{"formula": "hafnon (hafnium(IV) silicate)", "case": "interstitial Ti", "xc": "r2SCAN with HSE06 band edges", "remark": "a lower state may be missing; an unsure finite-size correction", "ZPL (e⁻ capture at q = +3) [eV]": 3.87, "E_rel (e⁻ capture at q = +3) [eV]": 0.95, "average vibrational quantum for electron capture by a centre of charge +3 [meV]": 79, "lower limit on the Huang–Rhys factor for electron capture by a center of charge +3": 12.0, "classical barrier for electron capture by multiphonon emission at a center of charge +3 [eV]": 2.24, "luminescence band width at 300 K for capture of an electron by the defect with charge +3 [eV]": 0.68}
{"formula": "rhombohedral Bi2Te3", "sg": "R-3m", "case": "Pt on Bi's site", "xc": "r2SCAN+rVV10 with HSE06 band edges", "remark": "a charge may not be stable; this method missed its lab check on levels", "ZPL (h⁺ capture at q = 0) [eV]": 0.62, "relaxation energy for hole capture in charge state 0 [eV]": 0.25, "average phonon energy for hole capture in charge state 0 [meV]": 11, "Huang–Rhys factor (lower bound) for hole capture in the 0 charge state": 23.7, "classical barrier height Eb for nonradiative h⁺ capture at q = 0 [eV]": 0.13, "free-to-bound emission linewidth at 300 K (hole capture in charge state 0) [eV]": 0.27}
{"formula": "Ta₃N₅ (tritantalum pentanitride)", "sg": "Cmcm, #63", "case": "Li on the Ta site, on the 4c site with 6 N neighbours at a mean 2.08 Å", "xc": "r2SCAN with HSE06 band edges", "remark": "a charge may not be stable", "ZPL (e⁻ capture at q = +2) [eV]": 1.21, "E_rel (e⁻ capture at q = +2) [eV]": 0.78, "classical barrier for electron capture by multiphonon emission at a center of charge +2 [eV]": 0.06}
{"formula": "HfZrO₄ (hafnium zirconate)", "sg": "P2₁, #4", "case": "Sr on the Zr site, an ordered alloy", "xc": "r2SCAN with HSE06 band edges + a polaron self-interaction correction", "remark": "a charge may not be stable", "ZPL (e⁻ capture at q = -1) [eV]": 4.48, "E_rel (e⁻ capture at q = -1) [eV]": 1.37, "average vibrational quantum for electron capture by a centre of charge -1 [meV]": 66, "lower limit on the Huang–Rhys factor for electron capture by a center of charge -1": 20.7, "classical barrier for electron capture by multiphonon emission at a center of charge -1 [eV]": 1.77, "luminescence band width at 300 K for capture of an electron by the defect with charge -1 [eV]": 0.76}
{"formula": "MgAl2O4 spinel", "sg": "Fd-3m", "case": "Nb on Al's site", "xc": "r2SCAN with HSE06 band edges", "ZPL (e⁻ capture at q = +2) [eV]": 3.74, "E_rel (e⁻ capture at q = +2) [eV]": 1.22, "average vibrational quantum for electron capture by a centre of charge +2 [meV]": 88, "lower limit on the Huang–Rhys factor for electron capture by a center of charge +2": 13.9, "classical barrier for electron capture by multiphonon emission at a center of charge +2 [eV]": 1.31, "luminescence band width at 300 K for capture of an electron by the defect with charge +2 [eV]": 0.79}
{"formula": "ZnInGaO₄ (IGZO)", "sg": "R3m, #160", "case": "Si on the O site, on the 3a site with 1 Zn + 3 In neighbours at a mean 2.13 Å", "xc": "r2SCAN with HSE06 band edges", "remark": "a lower state may be missing; an unsure finite-size correction", "ZPL (e⁻ capture at q = +6) [eV]": 1.81, "E_rel (e⁻ capture at q = +6) [eV]": 0.78, "average vibrational quantum for electron capture by a centre of charge +6 [meV]": 20, "lower limit on the Huang–Rhys factor for electron capture by a center of charge +6": 39.0, "classical barrier for electron capture by multiphonon emission at a center of charge +6 [eV]": 0.34, "luminescence band width at 300 K for capture of an electron by the defect with charge +6 [eV]": 0.48}
{"formula": "2H-molybdenum(IV) telluride", "case": "Er on the Mo site", "xc": "HSE06", "remark": "the carriers may be the host's own; not checked against measurements", "ZPL (e⁻ capture at q = 0) [eV]": 0.81, "E_rel (e⁻ capture at q = 0) [eV]": 0.04, "peak emission energy Eem for electron capture at charge 0 (if radiative) [eV]": 0.76, "luminescence band width at 300 K for capture of an electron by the defect with charge 0 [eV]": 0.11}
{"formula": "Si₂CN₄ (silicon carbodiimide nitride)", "sg": "Aea2, #41", "case": "vanadium on the Si site", "xc": "DD-RSH-CAM", "remark": "this method missed its lab check on levels", "ZPL (e⁻ capture at q = 0) [eV]": 4.49, "E_rel (e⁻ capture at q = 0) [eV]": 1.04, "average vibrational quantum for electron capture by a centre of charge 0 [meV]": 128, "lower limit on the Huang–Rhys factor for electron capture by a center of charge 0": 8.1, "classical barrier for electron capture by multiphonon emission at a center of charge 0 [eV]": 2.87, "peak emission energy Eem for electron capture at charge 0 (if radiative) [eV]": 3.45}
{"formula": "luzonite Ga3AlAs4", "sg": "P-43m", "case": "Cl on As's site, an ordered alloy", "xc": "r2SCAN with HSE06 band edges", "ZPL (h⁺ capture at q = 0) [eV]": 1.04, "relaxation energy for hole capture in charge state 0 [eV]": 1.17, "classical barrier height Eb for nonradiative h⁺ capture at q = 0 [eV]": 0.00}
{"formula": "rutile magnesium difluoride", "case": "C on the Mg site", "xc": "DD-RSH-CAM", "ZPL (h⁺ capture at q = +1) [eV]": 8.04, "relaxation energy for hole capture in charge state +1 [eV]": 5.85, "average phonon energy for hole capture in charge state +1 [meV]": 60, "Huang–Rhys factor (lower bound) for hole capture in the +1 charge state": 97.4, "classical barrier height Eb for nonradiative h⁺ capture at q = +1 [eV]": 0.20, "peak emission energy Eem for hole capture at charge +1 (if radiative) [eV]": 2.18}
{"formula": "2H-molybdenum(IV) selenide", "case": "interstitial Cr", "xc": "r2SCAN+rVV10 with HSE06 band edges", "remark": "a lower state may be missing; a charge may not be stable", "ZPL (e⁻ capture at q = +2) [eV]": 1.22, "E_rel (e⁻ capture at q = +2) [eV]": 0.06, "luminescence band width at 300 K for capture of an electron by the defect with charge +2 [eV]": 0.13}
{"formula": "Zn4SeS3", "sg": "P-43m", "case": "vanadium (V, which isn't a vacancy) on Zn's site, an ordered alloy", "xc": "DD-RSH-CAM", "remark": "this method missed its lab check on levels", "ZPL (e⁻ capture at q = +1) [eV]": 1.88, "E_rel (e⁻ capture at q = +1) [eV]": 0.51, "average vibrational quantum for electron capture by a centre of charge +1 [meV]": 36, "lower limit on the Huang–Rhys factor for electron capture by a center of charge +1": 14.1, "classical barrier for electron capture by multiphonon emission at a center of charge +1 [eV]": 0.93, "peak emission energy Eem for electron capture at charge +1 (if radiative) [eV]": 1.37}
{"formula": "paratellurite (tellurium(IV) oxide)", "case": "Mn on the Te site", "xc": "HSE06", "remark": "this method missed its lab check on levels", "ZPL (e⁻ capture at q = -1) [eV]": 2.22, "E_rel (e⁻ capture at q = -1) [eV]": 1.59, "average vibrational quantum for electron capture by a centre of charge -1 [meV]": 68, "lower limit on the Huang–Rhys factor for electron capture by a center of charge -1": 23.4, "classical barrier for electron capture by multiphonon emission at a center of charge -1 [eV]": 0.06}
{"formula": "InAl₃As₄", "sg": "P-43m, #215", "case": "Fe on the Al site, an ordered alloy", "xc": "HSE06", "remark": "this method missed its lab check on levels", "ZPL (e⁻ capture at q = 0) [eV]": 1.50, "E_rel (e⁻ capture at q = 0) [eV]": 0.12, "peak emission energy Eem for electron capture at charge 0 (if radiative) [eV]": 1.38, "luminescence band width at 300 K for capture of an electron by the defect with charge 0 [eV]": 0.19}
{"formula": "Al₂SbAs", "sg": "P-4m2, #115", "case": "interstitial O, an ordered alloy", "xc": "DD-RSH-CAM", "remark": "a lower state may be missing; this method missed its lab check on levels", "ZPL (h⁺ capture at q = -2) [eV]": 0.92, "relaxation energy for hole capture in charge state -2 [eV]": 0.37, "classical barrier height Eb for nonradiative h⁺ capture at q = -2 [eV]": 0.21, "peak emission energy Eem for hole capture at charge -2 (if radiative) [eV]": 0.55}
{"formula": "Mg3CdTe4", "sg": "P-43m", "case": "Re on Cd's site, an ordered alloy", "xc": "HSE06", "ZPL (e⁻ capture at q = +1) [eV]": 1.85, "E_rel (e⁻ capture at q = +1) [eV]": 0.41, "average vibrational quantum for electron capture by a centre of charge +1 [meV]": 21, "lower limit on the Huang–Rhys factor for electron capture by a center of charge +1": 20.0, "classical barrier for electron capture by multiphonon emission at a center of charge +1 [eV]": 1.25, "peak emission energy Eem for electron capture at charge +1 (if radiative) [eV]": 1.44}
{"formula": "ZrSiO₄ (zirconium(IV) silicate)", "sg": "I4₁/amd, #141", "case": "Mn on the Si site", "xc": "HSE06", "remark": "this method missed its lab check on levels", "ZPL (e⁻ capture at q = 0) [eV]": 3.53, "E_rel (e⁻ capture at q = 0) [eV]": 1.55, "average vibrational quantum for electron capture by a centre of charge 0 [meV]": 92, "lower limit on the Huang–Rhys factor for electron capture by a center of charge 0": 16.9, "classical barrier for electron capture by multiphonon emission at a center of charge 0 [eV]": 0.64, "peak emission energy Eem for electron capture at charge 0 (if radiative) [eV]": 1.99}
{"formula": "rhombohedral BaTiO3", "sg": "R3m", "case": "vanadium (V, which isn't a vacancy) on Ti's site", "xc": "DD-RSH-CAM", "remark": "this method missed its lab check on levels", "ZPL (h⁺ capture at q = -1) [eV]": 2.72, "relaxation energy for hole capture in charge state -1 [eV]": 1.47, "average phonon energy for hole capture in charge state -1 [meV]": 69, "Huang–Rhys factor (lower bound) for hole capture in the -1 charge state": 21.3, "classical barrier height Eb for nonradiative h⁺ capture at q = -1 [eV]": 0.26, "peak emission energy Eem for hole capture at charge -1 (if radiative) [eV]": 1.25}
{"formula": "Al4Sb3As", "sg": "P-43m", "case": "interstitial B, an ordered alloy", "xc": "DD-RSH-CAM", "remark": "a lower state may be missing; a charge may not be stable; this method missed its lab check on levels", "ZPL (h⁺ capture at q = 0) [eV]": 1.01, "relaxation energy for hole capture in charge state 0 [eV]": 0.44, "average phonon energy for hole capture in charge state 0 [meV]": 19, "Huang–Rhys factor (lower bound) for hole capture in the 0 charge state": 23.2, "classical barrier height Eb for nonradiative h⁺ capture at q = 0 [eV]": 0.18, "peak emission energy Eem for hole capture at charge 0 (if radiative) [eV]": 0.57}
{"formula": "Bi₃SbTe₆", "sg": "R-3m, #166", "case": "interstitial B, an ordered alloy", "xc": "r2SCAN+rVV10 with HSE06 band edges", "remark": "a lower state may be missing; this method missed its lab check on levels", "ZPL (h⁺ capture at q = +2) [eV]": 0.36, "relaxation energy for hole capture in charge state +2 [eV]": 0.28, "average phonon energy for hole capture in charge state +2 [meV]": 12, "Huang–Rhys factor (lower bound) for hole capture in the +2 charge state": 23.5, "classical barrier height Eb for nonradiative h⁺ capture at q = +2 [eV]": 0.01}
{"formula": "Ga₃AlP₄", "sg": "P-43m, #215", "case": "Si on the P site, an ordered alloy", "xc": "DD-RSH-CAM", "remark": "not converged with the cell's size; this method missed its lab check on levels", "ZPL (e⁻ capture at q = 0) [eV]": 2.04, "E_rel (e⁻ capture at q = 0) [eV]": 0.29, "average vibrational quantum for electron capture by a centre of charge 0 [meV]": 42, "lower limit on the Huang–Rhys factor for electron capture by a center of charge 0": 6.9, "classical barrier for electron capture by multiphonon emission at a center of charge 0 [eV]": 2.63, "peak emission energy Eem for electron capture at charge 0 (if radiative) [eV]": 1.75}
{"formula": "cubic yttrium(III) oxide", "sg": "Ia-3, #206", "case": "interstitial Mn", "xc": "DD-RSH-CAM", "remark": "a lower state may be missing; this method missed its lab check on levels", "ZPL (e⁻ capture at q = +3) [eV]": 4.71, "E_rel (e⁻ capture at q = +3) [eV]": 2.10, "peak emission energy Eem for electron capture at charge +3 (if radiative) [eV]": 2.60, "luminescence band width at 300 K for capture of an electron by the defect with charge +3 [eV]": 0.95}
{"formula": "B-Ta2O5", "sg": "C2/c", "case": "Co on Ta's site", "xc": "HSE06", "remark": "this method missed its lab check on levels", "ZPL (h⁺ capture at q = -3) [eV]": 2.46, "relaxation energy for hole capture in charge state -3 [eV]": 0.85, "average phonon energy for hole capture in charge state -3 [meV]": 87, "Huang–Rhys factor (lower bound) for hole capture in the -3 charge state": 9.8, "classical barrier height Eb for nonradiative h⁺ capture at q = -3 [eV]": 0.76, "peak emission energy Eem for hole capture at charge -3 (if radiative) [eV]": 1.61}
{"formula": "anatase titanium(IV) oxide", "case": "Mo on the Ti site", "xc": "DD-RSH-CAM", "ZPL (h⁺ capture at q = +1) [eV]": 3.09, "relaxation energy for hole capture in charge state +1 [eV]": 1.06, "average phonon energy for hole capture in charge state +1 [meV]": 87, "Huang–Rhys factor (lower bound) for hole capture in the +1 charge state": 12.1, "classical barrier height Eb for nonradiative h⁺ capture at q = +1 [eV]": 0.98, "peak emission energy Eem for hole capture at charge +1 (if radiative) [eV]": 2.03}